Computed values

PBEsol (partly with r2SCAN force constants) + T-matrix and Boltzmann transport gives the magnesium interstitial in 4H-SiC in P6_3mc, #186 (4H phase, 1 × 10^20 cm^-3 of defects with charge +2, ignoring phonon scattering by free carriers) (remark: the same calculation in r2SCAN missed its lab check on dopants that give free carriers; the defect's scattering is probably a little low; from a small supercell, whose images affect the defect strongly) a mean phonon scattering rate at 2 THz due solely to defect-induced IFC changes of 0.064 ns⁻¹, a mean phonon scattering rate at 3 THz due solely to defect-induced IFC changes of 0.35 ns⁻¹, a mean phonon scattering rate at 4 THz due solely to defect-induced IFC changes of 1.2 ns⁻¹, a mean phonon scattering rate at 6 THz due solely to defect-induced IFC changes of 8.4 ns⁻¹, a mean phonon scattering rate at 8 THz due solely to defect-induced IFC changes of 73 ns⁻¹ and a mean phonon scattering rate at 12 THz due solely to defect-induced IFC changes of 160 ns⁻¹. HSE06 (partly with r2SCAN force constants) + T-matrix and Boltzmann transport predicts that a substitutional nitrogen atom in cubic C in Fd-3m, #227 (neutral charge state, 1 unpaired electron, defect concentration 1 × 10²⁰ cm⁻³) (remark: the same calculation in r2SCAN missed its lab check; leaves out scattering by the defect's spin or reorientation; from a small supercell, whose images affect the defect strongly) has a mean phonon scattering rate at 4 THz due solely to defect-induced IFC changes of 0.092 ns⁻¹, a mean phonon scattering rate at 6 THz due solely to defect-induced IFC changes of 0.51 ns⁻¹, a mean phonon scattering rate at 8 THz due solely to defect-induced IFC changes of 1.9 ns⁻¹, a mean phonon scattering rate at 12 THz due solely to defect-induced IFC changes of 15 ns⁻¹, a mean phonon scattering rate at 16 THz due solely to defect-induced IFC changes of 63 ns⁻¹ and a mean phonon scattering rate at 24 THz due solely to defect-induced IFC changes of 55 ns⁻¹. r2SCAN + T-matrix and Boltzmann transport predicts that zirconium replacing aluminum in α-Al2O3 (q = +1, n_def = 1 × 10²⁰ cm⁻³, no scattering by free carriers) (remark: this method missed its lab check on dopants that give free carriers; the defect's scattering is probably a little low) has a mean phonon scattering rate at 2 THz due solely to defect-induced IFC changes of 0.48 ns⁻¹, a mean phonon scattering rate at 3 THz due solely to defect-induced IFC changes of 2.8 ns⁻¹, a mean phonon scattering rate at 4 THz due solely to defect-induced IFC changes of 12 ns⁻¹, a mean phonon scattering rate at 6 THz due solely to defect-induced IFC changes of 150 ns⁻¹, a mean phonon scattering rate at 8 THz due solely to defect-induced IFC changes of 120 ns⁻¹ and a mean phonon scattering rate at 12 THz due solely to defect-induced IFC changes of 120 ns⁻¹. HSE06 (partly with r2SCAN force constants) + T-matrix and Boltzmann transport predicts that the lithium interstitial in Si (q = +1, n_def = 1 × 10²⁰ cm⁻³, no scattering by free carriers) (remark: the same calculation in r2SCAN missed its lab check on dopants that give free carriers) has a mean phonon scattering rate at 1 THz due solely to defect-induced IFC changes of 0.0053 ns⁻¹, a mean phonon scattering rate at 1.5 THz due solely to defect-induced IFC changes of 0.031 ns⁻¹, a mean phonon scattering rate at 2 THz due solely to defect-induced IFC changes of 0.11 ns⁻¹, a mean phonon scattering rate at 3 THz due solely to defect-induced IFC changes of 1.2 ns⁻¹, a mean phonon scattering rate at 4 THz due solely to defect-induced IFC changes of 14 ns⁻¹ and a mean phonon scattering rate at 6 THz due solely to defect-induced IFC changes of 42 ns⁻¹. r2SCAN + T-matrix and Boltzmann transport gives scandium replacing indium in bixbyite In2O3 in Ia-3, #206 (C2 site of the In sublattice, no net charge, 1x10^20 defects per cm^3) (remark: this method missed its lab check) a mean phonon scattering rate at 0.5 THz due solely to defect-induced IFC changes of 0.00038 ns⁻¹, a mean phonon scattering rate at 1 THz due solely to defect-induced IFC changes of 0.0093 ns⁻¹, a mean phonon scattering rate at 1.5 THz due solely to defect-induced IFC changes of 0.063 ns⁻¹, a mean phonon scattering rate at 2 THz due solely to defect-induced IFC changes of 0.27 ns⁻¹, a mean phonon scattering rate at 3 THz due solely to defect-induced IFC changes of 1.6 ns⁻¹ and a mean phonon scattering rate at 4 THz due solely to defect-induced IFC changes of 2.8 ns⁻¹. HSE06 (partly with r2SCAN force constants) + T-matrix and Boltzmann transport gives Bi on Ga's site in zinc-blende GaAs in F-43m (neutral, 1e20 defects/cm³) (remark: the same calculation in r2SCAN missed its lab check; from a small supercell, whose images affect the defect strongly) a mean phonon scattering rate at 0.5 THz due solely to defect-induced IFC changes of 0.19 ns⁻¹, a mean phonon scattering rate at 1 THz due solely to defect-induced IFC changes of 5.2 ns⁻¹, a mean phonon scattering rate at 1.5 THz due solely to defect-induced IFC changes of 180 ns⁻¹, a mean phonon scattering rate at 2 THz due solely to defect-induced IFC changes of 89 ns⁻¹, a mean phonon scattering rate at 3 THz due solely to defect-induced IFC changes of 46 ns⁻¹ and a mean phonon scattering rate at 4 THz due solely to defect-induced IFC changes of 4.7 ns⁻¹. r2SCAN + T-matrix and Boltzmann transport predicts that antimony replacing zinc in rhombohedral ZnInGaO4 in R3m, #160 (ordered host, 1×10²⁰ defects per cm³ in charge state +3, excluding free-carrier scattering) (remark: this method missed its lab check on dopants that give free carriers; the defect's scattering is probably a little low; the real, disordered material conducts heat much less well) has a mean phonon scattering rate at 0.5 THz due solely to defect-induced IFC changes of 0.071 ns⁻¹, a mean phonon scattering rate at 1 THz due solely to defect-induced IFC changes of 1.2 ns⁻¹, a mean phonon scattering rate at 1.5 THz due solely to defect-induced IFC changes of 9.1 ns⁻¹, a mean phonon scattering rate at 2 THz due solely to defect-induced IFC changes of 63 ns⁻¹, a mean phonon scattering rate at 3 THz due solely to defect-induced IFC changes of 74 ns⁻¹ and a mean phonon scattering rate at 4 THz due solely to defect-induced IFC changes of 97 ns⁻¹. r2SCAN + T-matrix and Boltzmann transport gives P on N's site in BN in F-43m (neutral, 1e20 defects/cm³) (remark: this method missed its lab check) a mean phonon scattering rate at 3 THz due solely to defect-induced IFC changes of 0.016 ns⁻¹, a mean phonon scattering rate at 4 THz due solely to defect-induced IFC changes of 0.051 ns⁻¹, a mean phonon scattering rate at 6 THz due solely to defect-induced IFC changes of 0.31 ns⁻¹, a mean phonon scattering rate at 8 THz due solely to defect-induced IFC changes of 1.2 ns⁻¹, a mean phonon scattering rate at 12 THz due solely to defect-induced IFC changes of 8.1 ns⁻¹ and a mean phonon scattering rate at 16 THz due solely to defect-induced IFC changes of 47 ns⁻¹. r2SCAN + T-matrix and Boltzmann transport predicts that As on Ga's site in beta-Ga2O3 in C2/m (octahedral Ga site, neutral, 1e20 defects/cm³) (remark: this method missed its lab check; the longest shear waves are probably too slow) has a mean phonon scattering rate at 1 THz due solely to defect-induced IFC changes of 0.14 ns⁻¹. PBEsol (partly with r2SCAN force constants) + T-matrix and Boltzmann transport gives Mo on Al's site in wurtzite AlN in P63mc (charge +1, 2 unpaired electrons, no free-carrier scattering, 1e20 defects/cm³) (remark: the same calculation in r2SCAN missed its lab check on dopants that give free carriers; the defect's scattering is probably a little low; leaves out scattering by the defect's spin or reorientation) a mean phonon scattering rate at 2 THz due solely to defect-induced IFC changes of 0.65 ns⁻¹, a mean phonon scattering rate at 3 THz due solely to defect-induced IFC changes of 4.5 ns⁻¹, a mean phonon scattering rate at 4 THz due solely to defect-induced IFC changes of 28 ns⁻¹, a mean phonon scattering rate at 6 THz due solely to defect-induced IFC changes of 71 ns⁻¹, a mean phonon scattering rate at 8 THz due solely to defect-induced IFC changes of 65 ns⁻¹ and a mean phonon scattering rate at 12 THz due solely to defect-induced IFC changes of 46 ns⁻¹.